{"compound": "TaW2N5", "space_group": "#107", "method": "r²SCAN", "formation energy [eV/atom]": -0.5}